Computed values

Crystal & Symmetry & System & Functional & Remark & Result \\
\hline
near-interface V_O in a Hf$_{0.5}$Zr$_{0.5}$O$_{2}$/SiO$_{2}$/Si(001) heterostructure & - & 0.9 Å into the amorphous SiO2 from interface 2, the first interface of SiO2 with Hf0.5Zr0.5O2, at a site bonded to 1 Si + 1 Zr & HSE06 hybrid DFT & one site in one model; one charge is only metastable; includes a wider rearrangement of the stack; this method missed its lab check; includes rebonding & configuration-coordinate difference ΔQ between the +2 and 0 charge states 22.3 amu^½ Å \\
cubic In$_{2}$O$_{3}$ & - & point defect Ag$_{In}$, on the In site with 6 O neighbours at a mean 2.19 Å, net spin 1 μB at charge +1 and 0 μB at charge 0, in a metastable form at charge +1 & HSE06 hybrid DFT & - & configuration-coordinate difference ΔQ between the q = +1 and q = 0 equilibrium geometries 1.99 amu^½ Å; maximum displacement of any atom between the q = +1 and q = 0 geometries 0.20 Å \\
an N vacancy near the interface of Si2N2O on Si(001) & - & 1.4 Å into the amorphous Si2N2O from interface 1, at a site bonded to 3 Si & HSE06 hybrid DFT & one site in one model; one charge is only metastable; this method missed its lab check; includes rebonding & configuration-coordinate difference ΔQ between the +1 and 0 charge states 5.1 amu^½ Å \\
oxygen interstitial close to the amorphous Al$_{2}$O$_{3}$/amorphous InGaZn$_{4}$O$_{7}$ interface & - & 0.1 Å into the amorphous Al2O3 from interface 1, bonded to 2 O at charge +2, bonded to 2 Al + 3 Zn at charge -2 & HSE06 hybrid DFT & one site in one model; not converged with the cell's size; its depth differs with its charge; this method missed its lab check; includes rebonding & configuration-coordinate difference ΔQ between the +2 and 0 charge states 25.0 amu^½ Å \\
nitrogen interstitial close to the amorphous SiO$_{2}$/amorphous InGaZnO$_{4}$ interface & - & 1.8 Å into the amorphous InGaZnO4 from interface 2, bonded to 1 Ga + 2 O at charge +3, bonded to 1 In + 1 O + 1 Si + 1 Zn at charge -1 & HSE06 hybrid DFT & one site in one model; the glass itself may hold the carrier; not converged with the cell's size; this method missed its lab check; includes rebonding & configuration-coordinate difference ΔQ between the +2 and +1 charge states 15.1 amu^½ Å \\
an O vacancy near the interface of amorphous HfO2 on amorphous Al2O3 & - & 0.9 Å into the amorphous HfO2 from interface 1, at a site bonded to 1 Al + 2 Hf & HSE06 hybrid DFT & one site in one model; the defect moves or rebonds away from this site; not converged with the cell's size; a lower structure may be missing; this method missed its lab check; includes rebonding & configuration-coordinate difference ΔQ between the +2 and 0 charge states 24.3 amu^½ Å \\
InGaZnO$_{4}$ & P2/m & Sn$_{Ga}$–N$_{O}$ center, with its cations ordered, on the O site with 2 Ga + 2 Zn neighbours at a mean 2.03 Å, net spin 1 μB at charge +1 and 0 μB at charge 0, in a metastable form at charge 0 & r2SCAN meta-GGA & - & configuration-coordinate difference ΔQ between the q = +1 and q = 0 equilibrium geometries 2.78 amu^½ Å; maximum displacement of any atom between the q = +1 and q = 0 geometries 0.19 Å \\
interstitial O near the interface of amorphous HfO2 on amorphous InGaZnO4 & - & 0.8 Å into the amorphous HfO2 from interface 2, bonded to 1 Hf + 1 In + 1 O at charge 0, bonded to 3 Hf + 1 In at charge -2 & HSE06 hybrid DFT & one site in one model; not converged with the cell's size; this method missed its lab check; includes rebonding & configuration-coordinate difference ΔQ between the 0 and -2 charge states 11.6 amu^½ Å \\
monoclinic HfO$_{2}$ & P2$_{1}$/c & H$_{i}$–In$_{Hf}$ center, net spin 1 μB at charge -1 and 0 μB at charge -2, in a metastable form at charge -1 & DD-r²SCAN & one charge is never the lowest (negative U); the pair isn't bound at some charges & configuration-coordinate difference ΔQ between the q = -1 and q = -2 equilibrium geometries 3.67 amu^½ Å; maximum displacement of any atom between the q = -1 and q = -2 geometries 0.53 Å \\
oxygen interstitial close to the amorphous Al$_{2}$O$_{3}$/amorphous InGa$_{3}$Zn$_{2}$O$_{8}$ interface & - & 2.2 Å into the amorphous InGa3Zn2O8 from interface 1, bonded to 1 Al + 1 In + 1 Zn at charge +2, bonded to 2 Al + 1 Ga + 1 Zn at charge -2 & HSE06 hybrid DFT & one site in one model; one charge is only metastable; the glass itself may hold the carrier; includes a wider rearrangement of the stack; not converged with the cell's size; its depth differs with its charge; this method missed its lab check; includes rebonding & configuration-coordinate difference ΔQ between the 0 and -1 charge states 26.4 amu^½ Å \\
4H-SiC & - & V$_{Si}$–Mg$_{Si}$ center, on the quasi-cubic site of Si and the quasi-cubic site of Si, net spin 0 μB at charge 0 and 1 μB at charge -1, in a metastable form at charge 0 & HSE06 hybrid DFT & the same atoms are lower as another defect; may be a broken-symmetry spin state & configuration-coordinate difference ΔQ between the q = 0 and q = -1 equilibrium geometries 0.90 amu^½ Å; maximum displacement of any atom between the q = 0 and q = -1 geometries 0.12 Å \\
c-BN & - & point defect Mn$_{B}$, net spin 4 μB at charge 0 and 5 μB at charge -1 & HISS & - & configuration-coordinate difference ΔQ between the q = 0 and q = -1 equilibrium geometries 0.65 amu^½ Å; maximum displacement of any atom between the q = 0 and q = -1 geometries 0.07 Å \\
diamond cubic Si & Fd-3m & Ga on Si's site next to In on Si's site, net spin 0 μB at charge 0 and 1 μB at charge -1 & DD-r²SCAN & - & configuration-coordinate difference ΔQ between the q = 0 and q = -1 equilibrium geometries 2.21 amu^½ Å; maximum displacement of any atom between the q = 0 and q = -1 geometries 0.15 Å \\
a P vacancy near the interface of Al2O3 on In-terminated InP(001) & - & 8.0 Å into the InP from interface 1, the upper cation-terminated (001) face of InP against Al2O3, at a site bonded to 4 In & HSE06 hybrid DFT & one site in one model; this method missed its lab check; includes rebonding & configuration-coordinate difference ΔQ between the +1 and -1 charge states 16.2 amu^½ Å \\
monoclinic Ga$_{2}$O$_{3}$ & - & substitutional vanadium impurity at the Ga site, on the Ga site with 6 O neighbours at a mean 2.00 Å, net spin 1 μB at charge +1 and 2 μB at charge 0 & DD-r²SCAN & - & configuration-coordinate difference ΔQ between the q = +1 and q = 0 equilibrium geometries 1.43 amu^½ Å; maximum displacement of any atom between the q = +1 and q = 0 geometries 0.12 Å \\
AlN & - & V$_{Al}$–Zn$_{Al}$ center, net spin 2 μB at charge -2 and 1 μB at charge -3, in a metastable form at charge -3 & HSE06 hybrid DFT & the pair isn't bound at some charges & configuration-coordinate difference ΔQ between the q = -2 and q = -3 equilibrium geometries 1.11 amu^½ Å; maximum displacement of any atom between the q = -2 and q = -3 geometries 0.12 Å \\
monoclinic ZrO2 & P21/c & N on O's site, on the O site with 4 Zr neighbours at a mean 2.21 Å, net spin 1 μB at charge 0 and 0 μB at charge -1, in a metastable form at charge 0 & HISS & one charge is never the lowest (negative U) & configuration-coordinate difference ΔQ between the q = 0 and q = -1 equilibrium geometries 2.49 amu^½ Å; maximum displacement of any atom between the q = 0 and q = -1 geometries 0.18 Å \\
anatase (TiO$_{2}$) & - & point defect Co$_{Ti}$, net spin 1 μB at charge 0 and 2 μB at charge -1, in a metastable form at charge -1 & DD-r²SCAN & the same atoms are lower as another defect; a lower electronic state was found & configuration-coordinate difference ΔQ between the q = 0 and q = -1 equilibrium geometries 1.52 amu^½ Å; maximum displacement of any atom between the q = 0 and q = -1 geometries 0.13 Å \\
ordered Hf$_{0.5}$Zr$_{0.5}$O$_{2}$ & Pc & point defect Si$_{Hf}$, net spin 1 μB at charge +1 and 0 μB at charge 0 & r2SCAN meta-GGA & it has rearranged away from the named sites & configuration-coordinate difference ΔQ between the q = +1 and q = 0 equilibrium geometries 3.26 amu^½ Å; maximum displacement of any atom between the q = +1 and q = 0 geometries 0.32 Å \\
alpha-Al$_{2}$O$_{3}$ & R-3c & point defect Li$_{Al}$, net spin 1 μB at charge -1 and 0 μB at charge -2 & HISS & - & configuration-coordinate difference ΔQ between the q = -1 and q = -2 equilibrium geometries 1.64 amu^½ Å; maximum displacement of any atom between the q = -1 and q = -2 geometries 0.18 Å \\
α-quartz SiO$_{2}$ & - & Li$_{i}$–Mg$_{Si}$ center, net spin 2 μB at charge +1 and 1 μB at charge 0 & HSE06 hybrid DFT & the spin is unsure & configuration-coordinate difference ΔQ between the q = +1 and q = 0 equilibrium geometries 2.08 amu^½ Å; maximum displacement of any atom between the q = +1 and q = 0 geometries 0.17 Å \\
tetragonal SrTiO$_{3}$ & - & point defect Cd$_{Ti}$, net spin 0 μB at charge 0 and 1 μB at charge -1 & DD-r²SCAN & one charge is never the lowest (negative U); depends on the cell's size; may include a distortion of the host itself & configuration-coordinate difference ΔQ between the q = 0 and q = -1 equilibrium geometries 6.59 amu^½ Å; maximum displacement of any atom between the q = 0 and q = -1 geometries 0.59 Å \\
near-interface V_O in a HfO$_{2}$/SiO$_{2}$/Si(001) heterostructure & - & 0.1 Å into the amorphous HfO2 from interface 3, the second interface of SiO2 with HfO2, at a site bonded to 2 Hf + 1 Si & HSE06 hybrid DFT & one site in one model; a lower structure may be missing; this method missed its lab check; includes rebonding & configuration-coordinate difference ΔQ between the +2 and 0 charge states 10.2 amu^½ Å \\
GaN & - & Li$_{Ga}$–B$_{Ga}$ center, net spin 1 μB at charge +1 and 0 μB at charge 0, in a metastable form at charge +1 & DD-r²SCAN & the same atoms are lower as another defect & configuration-coordinate difference ΔQ between the q = +1 and q = 0 equilibrium geometries 1.81 amu^½ Å; maximum displacement of any atom between the q = +1 and q = 0 geometries 0.21 Å \\
interstitial O near the interface of HfO2 on GaN(0001) & - & 4.4 Å into the amorphous HfO2 from interface 2, the N face, (000-1), of GaN against HfO2, bonded to 3 Hf + 1 O at charge 0, bonded to 4 Hf at charge -2 & HSE06 hybrid DFT & one site in one model; a metastable level; includes a wider rearrangement of the stack; not converged with the cell's size; this method missed its lab check; includes rebonding & configuration-coordinate difference ΔQ between the 0 and -1 charge states 49.4 amu^½ Å \\
rutile GeO$_{2}$ & - & point defect Co$_{Ge}$, net spin 0 μB at charge -1 and 1 μB at charge -2, in a metastable form at charge -2 & HISS & a lower electronic state was found & configuration-coordinate difference ΔQ between the q = -1 and q = -2 equilibrium geometries 1.29 amu^½ Å; maximum displacement of any atom between the q = -1 and q = -2 geometries 0.11 Å \\
In on the As site near the interface of HfO$_{2}$ on In-terminated InAs(001) & - & 1.1 Å into the InAs from interface 2, the lower cation-terminated (001) face of InAs against HfO2, at a site bonded to 4 In & HSE06 hybrid DFT & one site in one model; one charge is only metastable; includes a wider rearrangement of the stack; not converged with the cell's size; this method missed its lab check; includes rebonding & configuration-coordinate difference ΔQ between the +2 and 0 charge states 48.3 amu^½ Å \\
MgO & - & point defect Co$_{Mg}$, net spin 0 μB at charge +1 and 1 μB at charge 0, in a metastable form at charge 0 & DD-r²SCAN & the spin is unsure; a lower electronic state was found & configuration-coordinate difference ΔQ between the q = +1 and q = 0 equilibrium geometries 1.57 amu^½ Å; maximum displacement of any atom between the q = +1 and q = 0 geometries 0.17 Å \\
hydrogen interstitial (H_i) in the vicinity of the monolayer WSe$_{2}$/a-HfO$_{2}$ interface & - & 4.0 Å into the amorphous HfO2 from interface 1, bonded to 1 O at charge +1, bonded to 2 Hf at charge -1 & HSE06+D3(BJ) & one site in one model; this method missed its lab check; includes rebonding & configuration-coordinate difference ΔQ between the +1 and -1 charge states 8.2 amu^½ Å \\
β-Si$_{3}$N$_{4}$ & P6$_{3}$/m & point defect Tc$_{Si}$, net spin 1 μB at charge -2 and 0 μB at charge -3, in a metastable form at charge -2 & HISS & one charge is never the lowest (negative U) & configuration-coordinate difference ΔQ between the q = -2 and q = -3 equilibrium geometries 1.60 amu^½ Å; maximum displacement of any atom between the q = -2 and q = -3 geometries 0.13 Å \\
hexagonal La$_{2}$O$_{3}$ & - & point defect Ni$_{La}$, net spin 2 μB at charge -1 and 1 μB at charge -2, in a metastable form at charge -1 & HSE06 hybrid DFT & it has rearranged away from the named sites & configuration-coordinate difference ΔQ between the q = -1 and q = -2 equilibrium geometries 3.46 amu^½ Å; maximum displacement of any atom between the q = -1 and q = -2 geometries 0.30 Å \\
H_i near the SiO$_{2}$/4H-SiC(1-100) interface & - & 5.6 Å into the amorphous SiO2 from interface 2, bonded to 1 O at charge +1, bonded to 1 O at charge -1 & HSE06 hybrid DFT & one site in one model; a metastable level; the H stays a proton, with its electrons on the stack's own atoms; this method missed its lab check; includes rebonding & configuration-coordinate difference ΔQ between the +1 and 0 charge states 7.8 amu^½ Å \\